Calculated properties

amorphous mixed oxide of indium, gallium and zinc in the atomic proportions 1:1:4, Zn atom (bonded to 5 O at 1.96 to 2.44 Å), quenched structure 2, no defects by r2SCAN (remark: such values missed their lab check; a learned potential made the glass) → quadrupole coupling C_Q of ⁶⁷Zn 25.2 MHz, field-gradient asymmetry η 0.62
amorphous mixed oxide of indium, gallium and zinc in the atomic proportions 1:1:2, Zn atom (bonded to 4 O; 3.79 Å from the defect) at interstitial H (charge -1; as a hydroxyl; nearest metals Zn at 2.5 Å, Zn at 2.6 Å, Ga at 2.9 Å, In at 3.4 Å and Ga at 3.5 Å) by LAK on r2SCAN geometries (remark: such values missed their lab check; a learned potential made the glass; metals trap two of the electrons, and in HSE06 such forms are almost never as stable as charge +1) → quadrupole coupling C_Q of ⁶⁷Zn -23.9 MHz
amorphous mixed oxide of indium, gallium and zinc in the atomic proportions 3:1:2, Zn atom (bonded to 4 O; 3.92 Å from the defect) at an O vacancy (charge +2; the missing O was bonded to 2 In and 2 Zn; nearest metals Zn at 2.1 Å, In at 2.4 Å, In at 2.5 Å, Zn at 2.5 Å and In at 3.2 Å) by HSE06 on r2SCAN geometries (remark: such values missed their lab check; a learned potential made the glass) → quadrupole coupling C_Q of ⁶⁷Zn 23.9 MHz
amorphous mixed oxide of indium, gallium and zinc in the atomic proportions 1:3:6, Zn atom (bonded to 4 O; 3.58 Å from the defect) at interstitial H (charge -1; as H on metal; nearest metals Zn at 1.6 Å, Ga at 2.4 Å, Zn at 2.8 Å, Zn at 2.9 Å and Zn at 3.0 Å) by LAK on r2SCAN geometries (remark: such values missed their lab check; a learned potential made the glass; usually not the lowest form at this charge) → quadrupole coupling C_Q of ⁶⁷Zn 33.0 MHz
amorphous In-Ga-Zn oxide (In:Ga:Zn = 4:1:1), Zn atom (bonded to 4 O; 2.54 Å from the defect) at an O vacancy holding one H (charge -1; as H on metal; the missing O was bonded to 2 In, 1 Ga and 1 Zn; nearest metals Zn at 1.8 Å, In at 1.8 Å, Zn at 2.5 Å, In at 2.7 Å and In at 3.5 Å) by r2SCAN (remark: such values missed their lab check; a learned potential made the glass; it may ionize in a larger cell; metals trap two of the electrons, and in HSE06 such forms are almost never as stable as charge +1) → quadrupole coupling C_Q of ⁶⁷Zn 43.8 MHz, field-gradient asymmetry η 0.68
amorphous InGaZnO4, Zn atom (with a share of the trapped electrons; neighbours O at 2.00, 2.11 and 2.12 Å; nearest metal Zn at 2.53 Å; 1.54 Å from the defect) at an O vacancy holding one H (charge -1; as H on metal; the missing O was bonded to 3 In and 1 Zn; nearest metals Zn at 1.5 Å, Zn at 1.7 Å, Zn at 1.8 Å, Zn at 2.4 Å and Zn at 3.2 Å) by HSE06 on r2SCAN geometries (remark: such values missed their lab check; a learned potential made the glass; metals trap two of the electrons, and in HSE06 such forms are almost never as stable as charge +1; includes a lasting rearrangement of the glass) → quadrupole coupling C_Q of ⁶⁷Zn -14.8 MHz, field-gradient asymmetry η 0.51
non-crystalline In-Zn oxide of metal composition In:Zn = 5:1, Zn atom (bonded to 5 O at 2.04 to 2.46 Å), quenched structure 2, no defects by LAK on r2SCAN geometries (remark: such values missed their lab check; a learned potential made the glass) → quadrupole coupling C_Q of ⁶⁷Zn 19.7 MHz
non-crystalline Ga-Zn oxide of metal composition Ga:Zn = 1:2, Zn atom (bonded to 4 O; 1.61 Å from the defect) at an O vacancy (charge +2; the missing O was bonded to 2 Ga and 2 Zn; nearest metals Zn at 1.6 Å, Zn at 2.1 Å, Ga at 2.4 Å, Ga at 2.9 Å and Zn at 3.1 Å) by r2SCAN (remark: such values missed their lab check; a learned potential made the glass; includes a lasting rearrangement of the glass) → quadrupole coupling C_Q of ⁶⁷Zn -14.4 MHz, field-gradient asymmetry η 0.75
amorphous mixed oxide of indium, gallium and zinc in the atomic proportions 10:1:1, Zn atom (bonded to 4 O; to 5 O without the defect; 2.43 Å from the defect) at an O vacancy holding one H (charge +1; as H on metal; the missing O was bonded to 3 In and 1 Zn; nearest metals In at 2.1 Å, In at 2.2 Å, Zn at 2.4 Å, In at 2.8 Å and In at 3.4 Å) by LAK on r2SCAN geometries (remark: such values missed their lab check; a learned potential made the glass) → quadrupole coupling C_Q of ⁶⁷Zn 30.6 MHz
amorphous mixed oxide of indium, gallium and zinc in the atomic proportions 5:1:6, Zn atom (bonded to 5 O; to 4 O without the defect; 2.76 Å from the defect) at interstitial H (charge -1; as a hydroxyl; nearest metals Zn at 2.3 Å, Zn at 2.4 Å, Zn at 2.8 Å, Zn at 2.8 Å and In at 2.8 Å) by LAK on r2SCAN geometries (remark: such values missed their lab check; a learned potential made the glass; it may ionize in a larger cell; metals trap two of the electrons, and in HSE06 such forms are almost never as stable as charge +1; includes a lasting rearrangement of the glass) → quadrupole coupling C_Q of ⁶⁷Zn 9.6 MHz
amorphous mixed oxide of indium, gallium and zinc in the atomic proportions 1:3:2, Zn atom (bonded to 5 O; 3.26 Å from the defect) at an O vacancy holding one H (charge -1; as H on metal; the missing O was bonded to 1 In, 1 Ga and 1 Zn; nearest metals Zn at 1.5 Å, Ga at 1.6 Å, In at 2.4 Å, Ga at 3.1 Å and Zn at 3.3 Å) by r2SCAN (remark: such values missed their lab check; a learned potential made the glass; the structure isn't a minimum in HSE06; metals trap two of the electrons, and in HSE06 such forms are almost never as stable as charge +1) → quadrupole coupling C_Q of ⁶⁷Zn 18.2 MHz, field-gradient asymmetry η 0.80
amorphous In-Zn oxide (In:Zn = 1:2), Zn atom (bonded to 4 O; 3.57 Å from the defect) at an O vacancy (charge +2; the missing O was bonded to 2 In and 2 Zn; nearest metals In at 2.2 Å, Zn at 2.3 Å, Zn at 2.4 Å, In at 2.6 Å and Zn at 3.4 Å) by LAK on r2SCAN geometries (remark: such values missed their lab check; a learned potential made the glass; includes a lasting rearrangement of the glass) → quadrupole coupling C_Q of ⁶⁷Zn -26.6 MHz
amorphous In-Zn oxide (In:Zn = 1:3), Zn atom (bonded to 4 O at 1.93 to 1.98 Å) (the higher in coupling of 2 such), defect-free, quenched sample 2 by LAK on r2SCAN geometries (remark: such values missed their lab check; a learned potential made the glass) → quadrupole coupling C_Q of ⁶⁷Zn 8.2 MHz
non-crystalline Ga-Zn oxide of metal composition Ga:Zn = 1:5, Zn atom (bonded to 4 O at 1.90 to 2.04 Å), quenched structure 2, no defects by r2SCAN with semicore states (remark: such values missed their lab check; a learned potential made the glass) → quadrupole coupling C_Q of ⁶⁷Zn -14.1 MHz
amorphous In-Zn oxide (In:Zn = 1:1), Zn atom (bonded to 4 O; 3.67 Å from the defect) at an O vacancy (charge 0; the missing O was bonded to 1 In and 3 Zn; nearest metals In at 1.5 Å, Zn at 1.7 Å, Zn at 2.4 Å, Zn at 2.4 Å and In at 3.4 Å) by r2SCAN (remark: such values missed their lab check; a learned potential made the glass) → quadrupole coupling C_Q of ⁶⁷Zn -15.1 MHz, field-gradient asymmetry η 0.44
amorphous In-Ga-Zn oxide (In:Ga:Zn = 2:1:1), Zn atom (bonded to 4 O at 1.90 to 2.08 Å), defect-free, quenched sample 7 by HSE06 on r2SCAN geometries (remark: such values missed their lab check; a learned potential made the glass) → quadrupole coupling C_Q of ⁶⁷Zn -22.0 MHz